Computed values

Compound; Space group; Case; Functional; Density of states within about 0.4 eV of the Fermi energy [states/eV per atom]; Electron spin polarization in an energy window around EF [%]; net spin magnetization integrated over the cell [μB]; Maximum spin magnetic moment on a single atom [μB]
Ta₂Fe₃Co intermetallic; R3̄m; neutral Co-on-Fe antisite (Co_Fe), simulation box of 24 atoms; hybrid DFT (HSE06); 0.595; 48.14; 40.23; 3.123